At the r²SCAN level, Li2RuZr3 (space group No. 123) shows a lattice parameter a of 3.297 Å, a unit cell dimension c of 10.09 Å, a mass density of 5.886 g/cm^3, an avg. NN distance r_NN of 2.858 Å and an average distance between Li and its 8 nearest neighbours of 2.899 Å.

At the HSE06 level, MgZn3S2Te2 (space group Pmm2) shows a lattice parameter a of 4.134 Å, a lattice parameter b of 4.167 Å, a unit cell dimension c of 11.61 Å, a mass density of 4.480 g/cm^3, an avg. NN distance r_NN of 2.495 Å and an average distance between S and its 4 nearest neighbours of 2.426 Å.

At the r²SCAN level, an In_{Pb} center in Ag5O6Pb2 (space group No. 162) (substitution level 1/4) shows a lattice parameter a of 5.904 Å, a unit cell dimension c of 6.432 Å, an average bond length at the dopant site (6 nearest neighbors) of 2.194 Å and a relative variation of the volume per atom of -2.330 %.

According to r²SCAN, an O_{N} center (site 3 of 6) in Al2In2N3Sb (space group No. 6) (substitution level 1/12) has a lattice parameter a of 6.573 Å, a lattice parameter b of 3.427 Å, a unit cell dimension c of 11.90 Å, an average bond length at the dopant site (2 nearest neighbors) of 1.727 Å and a relative variation of the volume per atom of 0.777 %.